CdHg2Zn3Te6 in Pmm2 / DFT (PBEsol) / electron effective mass 0.03 m_0
YGaTe2 in Amm2 / r2SCAN meta-GGA / electron effective mass 0.11 m_0
Mg2GaSbN4 in Pmn21 / DFT-LDA / electron effective mass 0.17 m_0
Hf2TiGeC4 in P3m1 / DFT (PBEsol) / electron effective mass 0.49 m_0
CsK3Zn2Se4 in Cm / r2SCAN meta-GGA / electron effective mass 0.26 m_0
B3N2P in I-4m2 / DFT (PBEsol) / electron effective mass 0.41 m_0
Y2GeBrCl in C2/m / HSE06+D3(BJ) (remark: doubtful) / electron effective mass 0.27 m_0
Ga5PAs4 in I-4 / r2SCAN meta-GGA / electron effective mass 0.07 m_0
Ga2SiSe in I-42d / r2SCAN+D3(BJ) / electron effective mass 0.19 m_0
PbMgSSe in C2/m / vdW-DF2 (remark: doubtful) / electron effective mass 0.35 m_0
Rb4LiI5 in R-3m / DFT (PBEsol) / electron effective mass 0.31 m_0
indium phosphate in I41/amd / HLE16 / electron effective mass 0.42 m_0
ZnBiS2I in C2/m / r2SCAN meta-GGA (remark: doubtful: two programs disagree under PBEsol) / electron effective mass 0.37 m_0
LuAlTa2O8 in Cmmm / r2SCAN meta-GGA (remark: doubtful) / electron effective mass 1.32 m_0
NaLiAl2Se4 in I-4 / r2SCAN meta-GGA / electron effective mass 0.27 m_0
Mg2Zn4S2Te3Se in C2 / DFT (PBEsol) / electron effective mass 0.13 m_0
AgZn2InSe4 in I-42m / AM05 / electron effective mass 0.06 m_0
LaY2LuO6 in P3m1 / r2SCAN meta-GGA (remark: doubtful) / electron effective mass 1.74 m_0
Mg2CdZnS4 in R3m / r2SCAN+D4 / electron effective mass 0.30 m_0
CsNaK2I4 in P2/m / DFT-LDA / electron effective mass 0.31 m_0
magnesium thiogallate in P-42m / DFT (PBEsol) / electron effective mass 0.23 m_0
Mg2SrS3 in P-3m1 / MS0 / electron effective mass 0.49 m_0
AcGaF6 in R-3m / DFT (PBEsol) / electron effective mass 0.47 m_0
ScGaAl2N4 in R3m / DFT (PBEsol) (remark: doubtful) / electron effective mass 0.26 m_0
Mg3ZnSn2O8 in R-3m / DFT (PBEsol) / electron effective mass 0.24 m_0
MgGeP2O8 in C2/m / DFT (PBEsol) / electron effective mass 0.57 m_0
Cs4AuLiAs2 in C2/m / DFT (PBEsol) (remark: doubtful) / electron effective mass 0.40 m_0
Mg2ZnC3N6 in C2/m / MVS / electron effective mass 0.98 m_0
SnB2O3H2 in P31m / r2SCAN+rVV10 / electron effective mass 1.24 m_0
Si7C5 in P31m / DFT-LDA / electron effective mass 0.35 m_0
Zn6MgS6Se in R3m / r2SCAN meta-GGA / electron effective mass 0.19 m_0
BeZn4Te5 in I-4m2 / DFT (PBEsol) / electron effective mass 0.11 m_0